CaSbO$_{4}$ [P$\bar{1}$] was studied in DFT-HSE06, where its formation energy equals -1.89 eV per atom.

Within DFT-PBEsol, Pb3SnSSe3 [Cm] (remark: doubtful: it relaxed to a cell whose proportions differ from the given one's by over 8%) is found to have a formation energy of -0.52 eV per atom.

CuInGa$_{3}$ [P2$_{1}$/m] was studied in DFT-PBEsol, where its formation energy equals -0.03 eV per atom.

Au$_{3}$Ag$_{2}$ [I4/mmm] was studied in DFT-PBEsol, where its formation energy equals -0.05 eV per atom.